Computed values

In5AlN6 in P31m
functional: GFN1-xTB (tight binding)
shear modulus (Hill average): 31.50 GPa
Young's modulus (Hill average): 83.46 GPa
elastic constant C11: 125.4 GPa
elastic constant C12: 58.34 GPa
elastic constant C13: 52.26 GPa
elastic constant C33: 138.2 GPa

Cu5NiSn2 intermetallic in Amm2, no. 38
functional: DFT (r2SCAN)
calculated band gap: 0.00 eV

TiTaGe2Si2 in F222, no. 22
functional: DFT (r2SCAN)
volume: 15.1 Å³/atom

RbCuMnS2 in I-4m2, -4.5% biaxial strain in the (001) plane, other dimensions held
functional: DFT-PBEsol
largest spin moment on one atom: 3.934 μB